Simulation summary

1. Fe4Ni5 in I4/mmm: MEAM (force field) (remark: doubtful: the cell is unstable against strain in DFT) bulk modulus B0 177 GPa
2. Pd7Al in P-1: HSE06 (remark: doubtful: it includes the strain energy of another functional's geometry) E_f -0.43 eV/atom
3. RbTlAg2Te2 in P-3m1, #164: r²SCAN hole eff. mass (directional harmonic avg.) 0.428 m_e
4. Hf3Zr2WN6 in P3m1: LDA mean density of states in a window of roughly ±0.4 eV centred on EF 0.374 states/eV per atom